Simulation summary

Calculations on Cs2Ag2ThS4 (space group C2/m) with r2SCAN+rVV10 yield a mean net atomic charge of Cs from Bader analysis of 0.79 e, a mean net atomic charge of Ag from Bader analysis of 0.31 e, a mean net atomic charge of Th from Bader analysis of 2.34 e and a mean net atomic charge of S from Bader analysis of -1.13 e.